Simulation summary

When Al$_2$BaHfO$_6$ (P4/mmm) is calculated with DFT-r2SCAN, the lattice constant a is 3.741 Å, the lattice constant c is 7.449 Å, the density is 7.420 g/cm³ and the mean distance to the nearest neighbour is 1.993 Å.

In the lab, unstrained NaSb (monoclinic, P21/c) shows a density of 4.03 g/cm³ (calculated density). We ran DFT-PBEsol on NaSb (P4/mmm) (+2% biaxial strain in the (001) plane) and found that its lattice constant a is 3.302 Å, its lattice constant c is 4.772 Å, its density is 4.619 g/cm³, its mean distance to the nearest neighbour is 3.302 Å, its shortest distance from Sb to its first shell of neighbours is 3.302 Å and its longest distance from Sb to its first shell of neighbours is 3.338 Å.

When Al$_2$ClN (P3m1) (at 4 GPa) is calculated with rVV10, the lattice constant a is 3.132 Å, the lattice constant c is 31.20 Å, the density is 2.592 g/cm³, the mean distance to the nearest neighbour is 2.164 Å, the shortest distance from Cl to its first shell of neighbours is 2.506 Å and the longest distance from Cl to its first shell of neighbours is 2.537 Å.

We ran DFT-PBE on CdHgSe$_2$ (P3m1) and found that its lattice constant a is 4.413 Å, its lattice constant c is 7.202 Å, its density is 6.439 g/cm³, its mean distance to the nearest neighbour is 2.698 Å, its shortest distance from Hg to its first shell of neighbours is 2.708 Å and its longest distance from Hg to its first shell of neighbours is 2.717 Å.

We ran DFT (LDA) on Si2CO6 (C2) (-0.5% biaxial strain in the (001) plane) and found that its lattice constant a is 7.435 Å, its lattice constant b is 4.778 Å, its lattice constant c is 5.058 Å, its density is 3.035 g/cm³, its mean distance to the nearest neighbour is 1.478 Å and its shortest distance from O to its first shell of neighbours is 1.376 Å.

We ran DFT-PBE on NbSiC2 (P63mc) (-0.8% uniaxial strain along [11-20]) and found that its lattice constant a is 3.221 Å, its lattice constant c is 11.08 Å, its density is 4.862 g/cm³, its mean distance to the nearest neighbour is 1.962 Å, its shortest distance from Si to its first shell of neighbours is 1.921 Å and its longest distance from Si to its first shell of neighbours is 1.958 Å.

We ran DFT-r2SCAN on Bi$_2$MgSn (R3m) and found that its lattice constant a is 4.779 Å, its lattice constant c is 22.62 Å, its density is 6.248 g/cm³ and its mean distance to the nearest neighbour is 2.869 Å.

When HfZrSi2O8 (I-4m2) (-2% biaxial strain in the (110) plane) is calculated with DFT-PBEsol, the lattice constant a is 6.604 Å, the lattice constant c is 5.854 Å, the density is 5.910 g/cm³, the mean distance to the nearest neighbour is 1.705 Å, the shortest distance from O to its first shell of neighbours is 1.622 Å and the longest distance from O to its first shell of neighbours is 1.623 Å.

When SnGeSi (Cm) (+1.6% biaxial strain in the (100) plane) is calculated with DFT-PBE, the lattice constant a is 15.54 Å, the lattice constant b is 4.233 Å, the lattice constant c is 10.24 Å, the density is 4.509 g/cm³, the mean distance to the nearest neighbour is 2.532 Å and the shortest distance from Sn to its first shell of neighbours is 2.597 Å.

When AlIn$_4$P$_2$Sb$_3$ (Imm2) (-1% biaxial strain in the (001) plane) is calculated with DFT-r2SCAN, the lattice constant a is 4.336 Å, the lattice constant b is 4.365 Å, the lattice constant c is 31.32 Å, the density is 5.118 g/cm³, the mean distance to the nearest neighbour is 2.652 Å and the shortest distance from Al to its first shell of neighbours is 2.474 Å.

When HfSSe (P3m1) (+2% uniaxial strain along [11-20]) is calculated with PBE+D3(BJ), the lattice constant a is 3.668 Å, the lattice constant c is 5.892 Å, the density is 6.923 g/cm³, the mean distance to the nearest neighbour is 2.579 Å, the shortest distance from Hf to its first shell of neighbours is 2.537 Å and the longest distance from Hf to its first shell of neighbours is 2.684 Å.

When Ho2VMn5B2 (P4/mbm) is calculated with DFT-PBE, the lattice constant a is 9.241 Å and the lattice constant c is 3.104 Å.

We ran DFT-PBEsol on a 2D sheet of Ga$_3$In$_3$S$_2$Se$_4$ and found that its lattice constant a is 3.801 Å, its lattice constant b is 19.81 Å, its mean distance to the nearest neighbour is 2.471 Å and its height between the outermost atoms is 5.139 Å.

When GeSi$_4$Sn$_3$ (Cm) (-1% uniaxial strain along [100]) is calculated with DFT-r2SCAN, the lattice constant a is 8.256 Å, the lattice constant b is 8.280 Å, the lattice constant c is 5.941 Å, the density is 4.425 g/cm³, the mean distance to the nearest neighbour is 2.480 Å and the shortest distance from Si to its first shell of neighbours is 2.407 Å.

When CoKO$_2$Rb (P2$_1$2$_1$2$_1$) is calculated with PBE+U, the lattice constant a is 5.740 Å, the lattice constant b is 6.983 Å and the lattice constant c is 10.27 Å.

We ran DFT-PBE on AsIn$_2$P (R3m) (-1.2% biaxial strain in the (11-20) plane) and found that its lattice constant a is 4.265 Å, its lattice constant c is 20.80 Å, its density is 5.051 g/cm³, its mean distance to the nearest neighbour is 2.588 Å, its shortest distance from In to its first shell of neighbours is 2.565 Å and its longest distance from In to its first shell of neighbours is 2.654 Å.

When AlBNAs (Pmm2) (at 8 GPa) is calculated with DFT-PBEsol, the lattice constant a is 2.674 Å, the lattice constant b is 3.535 Å, the lattice constant c is 4.879 Å, the density is 4.562 g/cm³, the mean distance to the nearest neighbour is 1.791 Å and the shortest distance from N to its first shell of neighbours is 1.554 Å.

When AlGa$_3$O$_6$ (Cm) is calculated with DFT-PBEsol, the lattice constant a is 12.15 Å, the lattice constant b is 3.007 Å, the lattice constant c is 5.777 Å, the density is 5.386 g/cm³, the mean distance to the nearest neighbour is 1.858 Å and the β of the conventional cell is 104.0 °.

When MgO$_2$Zn (R$\bar{3}$m) (+2.4% uniaxial strain along [0001]) is calculated with DFT-PBE, the lattice constant a is 3.027 Å, the lattice constant c is 15.17 Å, the density is 5.038 g/cm³, the mean distance to the nearest neighbour is 2.144 Å, the shortest distance from Mg to its first shell of neighbours is 2.131 Å and the longest distance from Mg to its first shell of neighbours is 2.131 Å.

When Ca$_3$Cl$_2$Ga$_2$O$_5$ (I4/mmm) (+2% uniaxial strain along [110]) is calculated with PBE+D3(BJ), the lattice constant a is 3.864 Å, the lattice constant c is 22.93 Å, the density is 3.984 g/cm³, the mean distance to the nearest neighbour is 2.220 Å, the shortest distance from Ca to its first shell of neighbours is 2.407 Å and the longest distance from Ca to its first shell of neighbours is 2.893 Å.

We ran DFT-PBE on Ge$_5$Si (P3m1) (+1.5% biaxial strain in the (11-20) plane) and found that its lattice constant a is 4.081 Å, its lattice constant c is 10.03 Å, its density is 4.537 g/cm³, its mean distance to the nearest neighbour is 2.477 Å, its shortest distance from Si to its first shell of neighbours is 2.457 Å and its longest distance from Si to its first shell of neighbours is 2.490 Å.

When BiLi$_2$O$_6$Sb (R3) is calculated with DFT-PBEsol, the lattice constant a is 5.352 Å, the lattice constant c is 14.40 Å, the density is 6.144 g/cm³, the mean distance to the nearest neighbour is 2.034 Å, the shortest distance from O to its first shell of neighbours is 1.990 Å and the longest distance from O to its first shell of neighbours is 2.363 Å.

When BaSrTiZrO6 (F-43m) is calculated with DFT-PBEsol, the lattice constant a is 8.098 Å, the density is 5.754 g/cm³ and the mean distance to the nearest neighbour is 2.157 Å.

As measured, unstrained GaTe2Tl (TlSe type, I4/mcm) has a = 8.43, c = 6.858 Å (298 K, X-ray powder diffraction). We ran DFT-PBEsol on GaTe$_2$Tl (I4/mcm) (-3% uniaxial strain along [001]) and found that its lattice constant a is 8.425 Å, its lattice constant c is 6.563 Å, its density is 7.547 g/cm³, its mean distance to the nearest neighbour is 2.805 Å, its shortest distance from Te to its first shell of neighbours is 2.647 Å and its longest distance from Te to its first shell of neighbours is 2.647 Å.